monoclinic zirconium(IV) oxide (space group P21/c, #14), fluorine–fluorine defect pair (F_O–F_O), charge +1, spin 1/2, on the O site with 3 Zr at a mean 2.09 Å and the O site with 3 Zr at a mean 2.09 Å, about C1 symmetry, nucleus: F with 3 Zr at 2.20 to 2.29 Å and 1 O at 2.49 Å, part of the defect, 2.21 Å from the atom with the most spin by r2SCAN on HSE06 geometries (remark: in a test radical the isotropic part was over 25% off the all-electron value) -> isotropic ¹⁹F hyperfine coupling a 4.37 MHz, axial ¹⁹F hyperfine coupling b (A∥ = a + 2b) 7.55 MHz
hexagonal gallium mononitride, fluorine–iron defect pair (F_N–Fe_Ga), charge +2, spin 5/2, about Cs symmetry, nucleus: F with 1 Fe at 2.10 Å and 3 Ga at 2.21 to 2.31 Å, part of the defect, 2.1 Å from the atom with the most spin by HSE06 (remark: in a test radical the isotropic part was over 25% off the all-electron value) -> isotropic ¹⁹F hyperfine coupling a 62.1 MHz, axial ¹⁹F hyperfine coupling b (A∥ = a + 2b) 15.5 MHz
4H-carborundum, defect pair of substitutional fluorine on the carbon site and substitutional vanadium on the silicon site, 4H polytype, charge +3, spin 1/2, on the quasi-cubic site of C and the quasi-cubic site of Si, about C1 symmetry, nucleus: F with 1 Si at 1.82 Å, part of the defect, 2.82 Å from the atom with the most spin by PBEsol on HSE06 geometries (remark: rough, as it's sensitive to the k-mesh; in a test radical the isotropic part was over 25% off the all-electron value) -> isotropic ¹⁹F hyperfine coupling a 90.7 MHz, axial ¹⁹F hyperfine coupling b (A∥ = a + 2b) 0.65 MHz
α-quartz germanium(IV) oxide (space group P3121, #152), fluorine–silicon defect pair (F_O–Si_Ge), charge 0, spin 1/2, about C1 symmetry, nucleus: F with 1 Si at 1.60 Å, part of the defect, 2.54 Å from the atom with the most spin by PBEsol on HSE06 geometries (remark: this charge is never the stable one; in a test radical the isotropic part was over 25% off the all-electron value) -> isotropic ¹⁹F hyperfine coupling a 575 MHz, axial ¹⁹F hyperfine coupling b (A∥ = a + 2b) 83.3 MHz